Calculated properties

r2SCAN+U predicts that Cr<sub>4</sub>CuO<sub>12</sub> [C2] has a bulk modulus of 35 GPa. r2SCAN gives Y<sub>6</sub>C<sub>2</sub>TeS<sub>3</sub> [C2/m] a bulk modulus of 89 GPa. r2SCAN+rVV10 gives Bi<sub>4</sub>Sb<sub>2</sub>S<sub>9</sub> [C2/c] a bulk modulus of 25 GPa. r2SCAN gives Au<sub>5</sub>Pd<sub>3</sub> [Cmmm] a bulk modulus of 165 GPa. r2SCAN+rVV10 predicts that ErTlS<sub>2</sub> [R-3m] has a bulk modulus of 55 GPa. r2SCAN gives Al<sub>3</sub>PtTa<sub>2</sub> [P6<sub>3</sub>/mmc] a bulk modulus of 193 GPa. r2SCAN gives AlNiZr [P-62m] a bulk modulus of 148 GPa. r2SCAN+U gives ScMn<sub>2</sub>O<sub>4</sub> [Imma] a bulk modulus of 147 GPa. r2SCAN+rVV10 gives Y4Sb3P [Cmmm] a bulk modulus of 71 GPa. r2SCAN+rVV10 predicts that CuBa [R-3m] has a bulk modulus of 19 GPa. r2SCAN predicts that Ni<sub>3</sub>Nb<sub>2</sub>S<sub>8</sub> [Pbam] has a bulk modulus of 36 GPa. r2SCAN gives SnAg<sub>4</sub>La<sub>5</sub> [P4/mmm] a bulk modulus of 54 GPa. r2SCAN predicts that Ga<sub>3</sub>Ir<sub>2</sub>Sc<sub>2</sub> [C2/m] has a bulk modulus of 133 GPa. r2SCAN predicts that ZnRh<sub>3</sub>La<sub>3</sub> [Cmcm] has a bulk modulus of 86 GPa. r2SCAN gives CuAl<sub>2</sub>P<sub>4</sub>O<sub>14</sub> [P2<sub>1</sub>/c] a bulk modulus of 79 GPa. r2SCAN+rVV10 predicts that Al<sub>4</sub>P<sub>6</sub>S<sub>18</sub> [C2] has a bulk modulus of 33 GPa. r2SCAN predicts that Sb<sub>2</sub>P<sub>3</sub>O<sub>12</sub> [R-3] has a bulk modulus of 56 GPa. r2SCAN gives Mg<sub>3</sub>PbLi<sub>2</sub>O<sub>6</sub> [C2/m] a bulk modulus of 129 GPa. r2SCAN gives Pd<sub>4</sub>La<sub>3</sub>Ge<sub>4</sub> [Immm] a bulk modulus of 101 GPa. r2SCAN+rVV10 predicts that Ti<sub>3</sub>SbS<sub>8</sub> [R-3m] has a bulk modulus of 38 GPa. r2SCAN predicts that TlPdGd [P-62m] has a bulk modulus of 89 GPa. r2SCAN predicts that BaCaAl [I4mm] has a bulk modulus of 20 GPa. r2SCAN gives Ru<sub>3</sub>FeHf<sub>4</sub> [Pmmm] a bulk modulus of 195 GPa. r2SCAN predicts that margarosanite (PbCa<sub>2</sub>Si<sub>3</sub>O<sub>9</sub>) has a bulk modulus of 71 GPa. r2SCAN gives Ni<sub>3</sub>Hf<sub>3</sub>As<sub>4</sub> [I-43d] a bulk modulus of 156 GPa. r2SCAN+rVV10 gives Sn<sub>3</sub>Se<sub>3</sub>S [P2<sub>1</sub>/m] a bulk modulus of 34 GPa. r2SCAN predicts that Y<sub>3</sub>SbO<sub>3</sub> [C2/m] has a bulk modulus of 107 GPa. r2SCAN predicts that ScNbO4 [Cmmm] has a bulk modulus of 203 GPa. r2SCAN gives Pd<sub>2</sub>ScLaSi<sub>2</sub> [P-3m1] a bulk modulus of 114 GPa. r2SCAN+U predicts that MgCr3(SO4)3(SeO4)3 [P1] has a bulk modulus of 55 GPa. r2SCAN predicts that Sn<sub>2</sub>Ga<sub>4</sub>La<sub>3</sub> [C2/m] has a bulk modulus of 64 GPa. r2SCAN predicts that Ga<sub>3</sub>AgLa<sub>4</sub> [P4/mmm] has a bulk modulus of 55 GPa.